Calculated properties

| Formula | Space group | System | Functional | Remark | Result | observed |
|---|---|---|---|---|---|---|
| chalcopyrite silver thioaluminate | - | - | HSE | - | computed E$_g$ 3.1 eV | band gap = 3.13 eV (chalcopyrite) |
| Ag$_2$ScF$_5$ | Immm, orthorhombic | under 1.5 GPa pressure | GGA-PBEsol | - | frequency of the lowest Γ-point optical mode (negative values denote imaginary frequencies) 59.24 cm-1; mean clamped-ion dielectric constant 3.200; static refractive index n(0) averaged over directions 1.789 | - |
| chalcopyrite lithium gallium diselenide | - | - | WC | - | ΔH$_f$ -0.9 eV per atom | - |
| ScZn$_3$ | Fm$\bar{3}$m, cubic | - | r²SCAN | - | a 6.302 Å; density 6.398 g/cm³; avg. NN distance r$_{NN}$ 2.729 Å | - |
| BaCd2 | Fd-3m | - | GGA-PBEsol | - | K$_0$ 34 GPa | - |
| ordered K$_{0.25}$Rb$_{0.75}$TlS | P3m1, trigonal | - | LDA | - | ΔH$_f$ -0.8 eV per atom | - |
| RhIn2 | Fm-3m | - | HSE | - | V/N 21 Å³ per atom | - |
| ordered Sc$_2$Zr$_{0.5}$Ti$_{0.5}$In$_3$ | I4/mmm, tetragonal | - | r²SCAN | doubtful: two programs disagree under PBEsol | magnetization M 0.3 μB/atom | - |
| cadmium monosulfide (CdS) | R3m, rhombohedral | - | rev-vdW-DF2 | - | computed direct band gap 0.916 eV | CdS (wurtzite, P63mc): band gap = 2.5 eV |
| SrLuCuSe3 | Cmcm | - | OFR2 | - | computed E$_g$ 1.2 eV | - |
| NaAlSe$_2$ | R$\bar{3}$m, rhombohedral | - | SCAN | - | m$_e$* 0.36 mₑ | - |
| HfAlS | P4/nmm, tetragonal | - | HSEsol+SOC | - | computed E$_g$ 0.0 eV | - |